| Formula | Space group | Case | Method | Result | experiment |
|---|---|---|---|---|---|
| Pb3Sn2ZnS6 | P4mm | at 0.5 GPa | PET-OMat-S (machine-learned potential) | volume 25.0 Å³/atom | - |
| Ni₃Fe | I4/mmm, no. 139 | -1.2% biaxial strain parallel to (001) | PBEsol | density of states within about 0.2 eV of the Fermi level 0.986 states/eV per atom; mean Fermi velocity 2.422 10⁵ m/s; spin polarisation near the Fermi level -67.10 %; largest spin moment on one atom 2.729 μB; energy relative to the unstrained cell 2.936 meV/atom; mean in-plane stress, positive in tension -3.695 GPa | unstrained Ni3Fe (Pm-3m): ordered moment = 3 μB (for Fe, ordered alloy, approximate value, neutron scattering) |